Simulation summary

Calculations on ordered CsMg2Se1.5S0.5 in No. 38 with optB86b-vdW yield a density of states within about 0.2 eV of the Fermi energy of 0.475 states/eV per atom. Calculations on La2PdZnAs2O2 in No. 115 ((110) in-plane biaxial strain of +2.4%, no out-of-plane cell relaxation) with HSE yield a density of states within about 0.2 eV of the Fermi energy of 0.358 states/eV per atom, a strain energy per atom of 11.24 meV per atom and a direction-averaged in-plane stress σip (positive for tension) of 3.760 GPa. Calculations on RuPtO4 in No. 65 (-1.2% biaxial strain parallel to (001)) with GGA-PBEsol yield a density of states within about 0.2 eV of the Fermi energy of 0.630 states/eV per atom, a strain energy per atom of 3.836 meV per atom and a direction-averaged in-plane stress σip (positive for tension) of -4.897 GPa. Calculations on MnV2S6 in No. 12 with rVV10+SOC (remark: doubtful) yield a density of states within about 0.2 eV of the Fermi energy of 0.398 states/eV per atom, a largest local magnetic moment (spin contribution) of 1.780 μ_B and a largest single-atom μ_orb (magnitude) of 0.013 μ_B. With GGA-PBEsol, we obtain for VMo2 in No. 63 a density of states within about 0.2 eV of the Fermi energy of 0.557 states/eV per atom, a Hill-averaged shear modulus GH of 107.4 GPa, a Young's modulus E in the Hill approximation of 282.6 GPa, an isotropically averaged Drude plasma energy of 7.270 eV, a directionally averaged resistivity–mean free path product of 6.945 10⁻¹⁶ Ω m² and a polycrystalline Poisson's ratio ν (Hill average) of 0.316. With HSE, we obtain for TiNiSi4 in R-3m (+1.5% uniaxial strain along [11-20], other dimensions held) a density of states within about 0.2 eV of the Fermi energy of 0.268 states/eV per atom, a strain energy per atom of 2.302 meV per atom and a uniaxial stress (tension positive) of 3.387 GPa. With SG4, we obtain for Ta2RuRh in No. 225 a density of states within about 0.2 eV of the Fermi energy of 1.455 states/eV per atom and a mean carrier speed at the Fermi energy of 3.272 10⁵ m/s. Calculations on Ti2PdRhZn2In2 in P-4m2 with GGA-PBEsol yield a density of states within about 0.2 eV of the Fermi energy of 0.323 states/eV per atom. With r2SCAN+SOC, we obtain for Zr5Ru3 in No. 123 (ε = -2.25% along [110], all other strain components zero) a density of states within about 0.2 eV of the Fermi energy of 0.633 states/eV per atom, a strain energy per atom of 7.488 meV per atom and a uniaxial stress (tension positive) of -5.909 GPa. With r²SCAN, we obtain for TaFeIr2 in No. 119 (cell parameters taken from CrFeIr2) a density of states within about 0.2 eV of the Fermi energy of 0.737 states/eV per atom, a mean carrier speed at the Fermi energy of 3.108 10⁵ m/s, a spin polarisation in the vicinity of the Fermi level of 3.94 % and a largest local magnetic moment (spin contribution) of 2.671 μ_B. With GGA-PBEsol, we obtain for VIr2Zn in No. 123 ((001) in-plane biaxial strain of +2%, no out-of-plane cell relaxation) a density of states within about 0.2 eV of the Fermi energy of 0.776 states/eV per atom, a mean carrier speed at the Fermi energy of 4.826 10⁵ m/s, a strain energy per atom of 17.98 meV per atom and a direction-averaged in-plane stress σip (positive for tension) of 10.17 GPa. With DFT-LDA, we obtain for Ta2NbTi3C3 in No. 156 (cell parameters taken from Ta2NbMo3C3) a density of states within about 0.2 eV of the Fermi energy of 0.956 states/eV per atom. With optB88-vdW+U, we obtain for corundum vanadium sesquioxide (-2% biaxial strain parallel to (10-10)) a density of states within about 0.2 eV of the Fermi energy of 0.180 states/eV per atom, a spin polarisation in the vicinity of the Fermi level of 100 % and a largest local magnetic moment (spin contribution) of 1.924 μ_B. Experiment gives unstrained V2O3 (R-3c) an ordered moment of 1.2 μB (for V). Calculations on Ti2Mo2C3 in No. 12 with OFR2 yield a density of states within about 0.2 eV of the Fermi energy of 0.380 states/eV per atom. Calculations on Ge3C in No. 12 with GGA-PBEsol yield a density of states within about 0.2 eV of the Fermi energy of 0.071 states/eV per atom, a Hill-averaged shear modulus GH of 71.91 GPa, a Young's modulus E in the Hill approximation of 174.3 GPa, a polycrystalline Poisson's ratio ν (Hill average) of 0.212, an estimated Vickers hardness (empirical correlation) of 10.86 GPa and a longitudinal wave speed cL in a polycrystal of 5.891 km/s. With DFT-LDA, we obtain for In4NPAs2 in No. 111 a density of states within about 0.2 eV of the Fermi energy of 0.102 states/eV per atom, a Hill-averaged shear modulus GH of 28.97 GPa, a Young's modulus E in the Hill approximation of 77.02 GPa, a second-order elastic constant C11 of 102.3 GPa, a second-order elastic constant C12 of 61.93 GPa and a second-order elastic constant C13 of 61.62 GPa. With HSE03, we obtain for ordered Mg0.5Cd0.5Sc in No. 225 a density of states within about 0.2 eV of the Fermi energy of 0.787 states/eV per atom and a mean carrier speed at the Fermi energy of 3.156 10⁵ m/s. With WC, we obtain for rock-salt beryllium telluride a density of states within about 0.2 eV of the Fermi energy of 0.318 states/eV per atom and a mean carrier speed at the Fermi energy of 6.772 10⁵ m/s. With DFT-LDA, we obtain for Ta5W in No. 123 a density of states within about 0.2 eV of the Fermi energy of 1.071 states/eV per atom. Calculations on Fe2CoGa in F-43m with MS2 yield a density of states within about 0.2 eV of the Fermi energy of 1.037 states/eV per atom, a mean carrier speed at the Fermi energy of 2.422 10⁵ m/s, a spin polarisation in the vicinity of the Fermi level of -55.31 % and a largest local magnetic moment (spin contribution) of 2.554 μ_B. Calculations on Ba2CuZn in No. 160 with GGA-PBEsol yield a density of states within about 0.2 eV of the Fermi energy of 0.830 states/eV per atom, a mean carrier speed at the Fermi energy of 3.946 10⁵ m/s, a Hill-averaged shear modulus GH of 6.35 GPa, a Young's modulus E in the Hill approximation of 16.76 GPa, a second-order elastic constant C11 of 33.33 GPa and a second-order elastic constant C12 of 16.71 GPa. With r²SCAN, we obtain for BaPt4Zn in No. 216 a density of states within about 0.2 eV of the Fermi energy of 0.635 states/eV per atom. With HSEsol, we obtain for Ga3NPSb in P3m1 (at 2 GPa) a density of states within about 0.2 eV of the Fermi energy of 0.077 states/eV per atom. With BEEF-vdW, we obtain for NbRuMo4 in No. 65 a density of states within about 0.2 eV of the Fermi energy of 0.930 states/eV per atom. Calculations on Ba2SnGe in Amm2 (+2.25% biaxial strain in the (001) plane) with GGA-PBEsol yield a density of states within about 0.2 eV of the Fermi energy of 0.357 states/eV per atom, a mean carrier speed at the Fermi energy of 2.929 10⁵ m/s, a strain energy per atom of 6.287 meV per atom and a direction-averaged in-plane stress σip (positive for tension) of 1.324 GPa. Calculations on MnCo2Pb3 in No. 65 (cell parameters taken from MnCo2Sn3) with DFT-LDA yield a density of states within about 0.2 eV of the Fermi energy of 0.793 states/eV per atom, a spin polarisation in the vicinity of the Fermi level of -13.27 % and a largest local magnetic moment (spin contribution) of 2.596 μ_B. With r²SCAN, we obtain for VZn2 in No. 191 (remark: not the ground state; doubtful) a density of states within about 0.2 eV of the Fermi energy of 0.736 states/eV per atom, a mean carrier speed at the Fermi energy of 2.167 10⁵ m/s, an isotropically averaged Drude plasma energy of 2.805 eV, an ab-plane unscreened plasma frequency of 1.764 eV, a c-axis Drude plasma frequency of 4.169 eV and a directionally averaged resistivity–mean free path product of 19.36 10⁻¹⁶ Ω m². With vdW-DF2, we obtain for Nb3TiC2Ge2 in No. 156 a density of states within about 0.2 eV of the Fermi energy of 0.548 states/eV per atom. With r²SCAN, we obtain for VWCN in No. 38 a density of states within about 0.2 eV of the Fermi energy of 0.128 states/eV per atom. With SCAN, we obtain for Zr2Si (dizirconium silicide) in No. 140 a density of states within about 0.2 eV of the Fermi energy of 0.456 states/eV per atom. Calculations on Ti5In in No. 189 ((0001) in-plane biaxial strain of +1%, no out-of-plane cell relaxation) with r²SCAN yield a density of states within about 0.2 eV of the Fermi energy of 0.833 states/eV per atom, a strain energy per atom of 3.028 meV per atom and a direction-averaged in-plane stress σip (positive for tension) of 2.657 GPa. Calculations on Nb3Sb in Pm-3n (at 8 GPa) with OFR2 (remark: doubtful) yield a density of states within about 0.2 eV of the Fermi energy of 0.551 states/eV per atom.